DFT results

compound  case  theory  remark  result
amorphous In-Ga oxide (In:Ga = 1:2)  O atom (bonded to 2 In and 1 Ga; 3.77 Å from the defect) at interstitial H (charge -1; as a hydroxyl; nearest metals In at 2.5 Å, In at 2.5 Å, In at 2.5 Å, Ga at 2.9 Å and Ga at 3.1 Å)  r²SCAN  such values missed their lab check; a learned potential made the glass; metals trap two of the electrons, and in HSE06 such forms are almost never as stable as charge +1; includes a lasting rearrangement of the glass  ¹⁷O quadrupolar coupling constant C_Q 4.95 MHz; electric-field-gradient (EFG) asymmetry η 0.51
a-InGaZnO (In:Ga:Zn = 1:4:1)  O atom (neighbours Ga at 1.82 Å (which has 4 O), Ga at 1.87 Å (4 O), Ga at 2.19 Å (5 O); 2.62 Å from the defect) at an O vacancy (charge +2; the missing O was bonded to 2 Ga and 1 Zn; nearest metals Ga at 1.6 Å, Ga at 2.4 Å, Zn at 2.7 Å, Ga at 3.0 Å and Ga at 3.5 Å)  HSE06 on r2SCAN geometries  such values missed their lab check; a learned potential made the glass; includes a lasting rearrangement of the glass  ¹⁷O quadrupolar coupling constant C_Q 6.26 MHz; electric-field-gradient (EFG) asymmetry η 0.20
a-InGaZnO (In:Ga:Zn = 2:3:1)  O atom (neighbours In at 2.07 Å (which has 5 O), In at 2.13 Å (6 O), In at 2.15 Å (6 O), In at 2.54 Å (4 O); 3.6 Å from the defect) at an O vacancy holding one H (charge -1; as H on metal; the missing O was bonded to 1 In and 2 Ga; nearest metals Ga at 1.7 Å, In at 1.8 Å, Ga at 2.1 Å, Ga at 3.0 Å and Ga at 3.5 Å)  HSE06 on r2SCAN geometries  such values missed their lab check; a learned potential made the glass; the structure isn't a minimum in HSE06; metals trap two of the electrons, and in HSE06 such forms are almost never as stable as charge +1; includes a lasting rearrangement of the glass  ¹⁷O quadrupolar coupling constant C_Q 2.44 MHz; electric-field-gradient (EFG) asymmetry η 0.17
amorphous InGaZnO4 of low density (4.75 g/cm³)  O atom (bonded to 2 In, 1 Ga and 1 Zn; 3.21 Å from the defect) at an O vacancy holding one H (charge +1; as H on metal; the missing O was bonded to 2 In and 1 Ga; nearest metals Ga at 1.7 Å, In at 2.2 Å, In at 2.3 Å, Ga at 3.0 Å and Zn at 3.1 Å)  LAK on r2SCAN geometries  such values missed their lab check; a learned potential made the glass  ¹⁷O quadrupolar coupling constant C_Q 4.13 MHz
amorphous In-Ga oxide (In:Ga = 1:1)  O atom (bonded to 3 In; 3.00 Å from the defect) at an O vacancy holding one H (charge -1; as H on metal; the missing O was bonded to 2 In and 2 Ga; nearest metals Ga at 2.3 Å, In at 2.3 Å, Ga at 2.5 Å, In at 2.7 Å and Ga at 2.8 Å)  r²SCAN  such values missed their lab check; a learned potential made the glass; it may ionize in a larger cell; metals trap two of the electrons, and in HSE06 such forms are almost never as stable as charge +1  ¹⁷O quadrupolar coupling constant C_Q 4.13 MHz; electric-field-gradient (EFG) asymmetry η 0.66
amorphous ternary oxide containing indium and zinc in a mole ratio of 5 to 1  O atom (bonded to 2 In and 1 Zn; 3.25 Å from the defect) at interstitial H (charge -1; as H on metal; nearest metals In at 1.8 Å, In at 2.3 Å, In at 2.4 Å, In at 3.6 Å and In at 3.7 Å)  r²SCAN  such values missed their lab check; a learned potential made the glass; usually not the lowest form at this charge; includes a lasting rearrangement of the glass  ¹⁷O quadrupolar coupling constant C_Q 3.67 MHz; electric-field-gradient (EFG) asymmetry η 0.38
amorphous ternary oxide containing indium and gallium in a mole ratio of 2 to 1  O atom (bonded to 3 In and 1 Ga; 3.19 Å from the defect) at interstitial H (charge +1; as a hydroxyl; nearest metals In at 2.5 Å, In at 2.6 Å, In at 2.7 Å, In at 2.7 Å and Ga at 3.2 Å)  HSE06 on r2SCAN geometries  such values missed their lab check; a learned potential made the glass  ¹⁷O quadrupolar coupling constant C_Q 3.99 MHz
amorphous ternary oxide containing gallium and zinc in a mole ratio of 5 to 1  O atom (bonded to 3 Ga; to 2 Ga and 1 Zn without the defect; 2.49 Å from the defect) at an O vacancy holding one H (charge +1; as H on metal; the missing O was bonded to 3 Ga; nearest metals Ga at 1.7 Å, Ga at 2.7 Å, Ga at 2.8 Å, Ga at 3.1 Å and Ga at 3.4 Å)  HSE06 on r2SCAN geometries  such values missed their lab check; a learned potential made the glass  ¹⁷O quadrupolar coupling constant C_Q 4.76 MHz
amorphous Ga-Zn oxide (Ga:Zn = 1:1)  O atom (bonded to 2 Ga and 2 Zn; 3.87 Å from the defect) at interstitial H (charge +1; as a hydroxyl; nearest metals Ga at 2.4 Å, Zn at 2.5 Å, Ga at 2.6 Å, Zn at 3.1 Å and Zn at 3.1 Å)  LAK on r2SCAN geometries  such values missed their lab check; a learned potential made the glass; includes a lasting rearrangement of the glass  ¹⁷O quadrupolar coupling constant C_Q 3.29 MHz
amorphous ternary oxide containing indium and zinc in a mole ratio of 2 to 1  O atom (bonded to 2 In and 2 Zn; 2.40 Å from the defect) at interstitial H (charge -1; as a hydroxyl; nearest metals Zn at 2.5 Å, Zn at 2.7 Å, In at 2.7 Å, In at 3.0 Å and In at 3.0 Å)  r²SCAN  such values missed their lab check; a learned potential made the glass; the structure isn't a minimum in HSE06; it may ionize in a larger cell; metals trap two of the electrons, and in HSE06 such forms are almost never as stable as charge +1; includes a lasting rearrangement of the glass  ¹⁷O quadrupolar coupling constant C_Q 2.83 MHz; electric-field-gradient (EFG) asymmetry η 0.17
amorphous ternary oxide containing gallium and zinc in a mole ratio of 2 to 1  O atom (bonded to 2 Ga and 1 Zn; 2.18 Å from the defect) at interstitial H (charge +1; as a hydroxyl; nearest metals Zn at 2.3 Å, Ga at 2.4 Å, Zn at 2.8 Å, Ga at 3.0 Å and Ga at 3.1 Å)  HSE06 on r2SCAN geometries  such values missed their lab check; a learned potential made the glass; the sign means little, as η is near 1  ¹⁷O quadrupolar coupling constant C_Q 4.45 MHz